CdK2SiTe4 in I-42m, (100)-oriented surface, 4.2 Å thick by LDA => ionisation energy 5.3 eV
CuNiSbS3 in P212121, (010) surface, 11.1 Å film by r2SCAN+rVV10 => ionisation energy 5.3 eV
HfTe5 in Cm, 2D slab, 1L by HSE06+D3 => ionisation energy 5.0 eV
CuKTe, (11-20)-oriented slab, ~11 Å thick, indexed on the ordered crystal's axes, outermost K replaced by Rb by PBEsol => ionisation energy 3.7 eV